According to LDA, a freestanding sheet of SnO (stannous oxide) has a lowest optical phonon at the zone centre (negative if imaginary) of 96.66 cm⁻¹.
At the PBE level, anatase TiO2 [I41/amd] shows a lowest optical phonon at the zone centre (negative if imaginary) of 120.5 cm⁻¹.